First-principles data

Task: estimate the r²SCAN+D4 result for rhombohedral tetraaluminium tricarbide [R-3m, #166].
Answer: shear modulus of elasticity 126 GPa and elastic modulus 304 GPa